Q: What does PBE+U give for zircon-type VYbO₄?
A: The net moment is 0.17 μB/atom.

Task: estimate the r2SCAN result for cubic Laves phase LaAl2 (Fd-3m).
Answer: lattice constant a 8.134 Å
Experimentally, it has a = 8.12 Å (Cu2Mg type (C15)).